Computed values

* an O vacancy in amorphous In-Zn oxide (In:Zn = 1:5), 150-atom sample no. 5, Fermi level at the conduction band minimum, against ½O2: HISS (remark: a learned potential made the glass; not checked against measurements; the highest saddle's energy is only estimated) lowest formation energy plus long-range migration barrier (charge +2) 4.71 eV
* an O vacancy in amorphous In-Ga-Zn oxide (In:Ga:Zn = 2:1:1), 171-atom sample no. 5, Fermi level at the conduction band minimum, against ½O2: HISS (remark: a learned potential made the glass; not checked against measurements) lowest formation energy plus long-range migration barrier (charge +2) 4.39 eV